Computed values

* Ni3Cu7 [C2/m]: a calculation of the electrons' pair interaction (RPA screening on LDA's bands, with Morel-Anderson retardation) Coulomb pseudopotential μ* for a phonon energy of 25 meV 0.07